DFT results

PBEsol+DMFT at 600 K, paramagnetic run on MnTcO3 in R-3, double counting: following, kelvin: 600 finished: DMFT band gap in the paramagnetic phase = 1.8 eV, largest screened local moment along one axis from paramagnetic DMFT = 4.8 μB, highest DMFT-calculated instantaneous local moment along the quantization axis = 4.83 μB
r2SCAN meta-GGA run on KPdBr3 in #62 finished: ΔH_f = -1.0 eV per atom